{"formula": "MeCpH(ads) → MeCp(ads) + H(ads) on Ir(100)", "case": "MeCpH: 1-methylcyclopentadiene", "xc": "r2SCAN+rVV10//rev-vdW-DF2", "remark": "not checked against measurements", "reaction energy for separately adsorbed reactants and products [eV]": -0.86}